First-principles data

- biaxially strained (−1.5%) clean Si(001)-(2×1), reaction PH3(g) → PH2* + H* (dissociative adsorption) at the two atoms of one dimer (bare Si and bare Si), 2.29 nm² cell: r2SCAN+rVV10 (remark: this method missed its lab check on barriers) surface reaction barrier from the adsorbed reactant, E_act 0.74 eV, ΔETS with reactants at infinite separation as reference -0.56 eV, Ea,rev 1.80 eV
- (0001)-oriented β-Si₃N₄ covered by OH and NH species at respective areal densities of 6.0 and 6.0 per nm², etch step (*N)SiF3 + HF(g) + H2O(g) → *NH + H2O(g) + SiF4(g) (HF breaking the last Si-N back bond, with H2O as the proton's relay; once the site has reacted with 2 HF), 1.50 nm² cell: rev-vdW-DF2//r2SCAN+rVV10 (remark: r2SCAN+rVV10 missed its lab check on barriers; the surface is metastable, as it has a lower form) E(TS) − E(adsorbed reactants) 1.16 eV, saddle-point energy relative to the separated-reactant asymptote -0.04 eV, reverse activation energy relative to the adsorbed products 1.61 eV
- clean Si(001)-(2×1) capped with a single atomic layer of Ge, reaction Si2H6(g) → SiH3* + SiH3* (dissociative adsorption; the two halves go to neighbouring atoms of two dimers in one row) at whichever two nearby dimer atoms give the lowest path (bare Ge and bare Ge), 2.36 nm² cell: rev-vdW-DF2//r2SCAN+rVV10 (remark: r2SCAN+rVV10 missed its lab check on barriers; a lower path may exist) surface reaction barrier from the adsorbed reactant, E_act 0.97 eV, ΔETS with reactants at infinite separation as reference 0.46 eV, Ea,rev 1.96 eV, max(Ej − Ei) over all states i and later states j of the reaction path 0.97 eV
- hydroxylated α-quartz SiO₂(0001) with 9.7 geminal silanols per nm², etch step (*O)2Si(OH)2 + HF(g) + H2O(g) → (*O)SiF(OH)2 + *OH + H2O(g) (HF breaking the Si-O back bond, with H2O as the proton's relay), 1.44 nm² cell: rev-vdW-DF2//r2SCAN+rVV10 (remark: r2SCAN+rVV10 missed its lab check on barriers) forward activation barrier starting from the adsorbed reactant 1.53 eV, saddle-point energy relative to the separated reactants 0.53 eV, reverse activation energy from the adsorbed products 0.53 eV
- H-covered GaN(0001), reaction H* + H* → H2(g) (recombinative desorption) at two neighbouring top atoms (B-H and Ga-H), H on three top atoms in four, 1.05 nm² cell: r2SCAN+rVV10 (remark: this method missed its lab check on barriers) forward reaction barrier, Ea,fwd 2.12 eV, reverse activation energy from the adsorbed products 0.40 eV
- amorphous Al₂O₃ with 7.2 OH per 100 Å² of surface, reaction Mo(C6H6)2 → Mo(C6H6)* + C6H6 at a full inhibitor layer of aniline (bound by aniline + OH* → C6H6N* + H2O; 4.5 per nm²), less one molecule per cell,, 1.11 nm² cell: HSE06-D3(BJ)//r2SCAN+rVV10 (remark: not checked against measurements; from a constrained structure, not a true saddle; one patch of a glass that a learned potential made; the constraint may raise the top; the slab has a lower form) ETS − EIS, with the adsorbed state as initial state (IS) 5.01 eV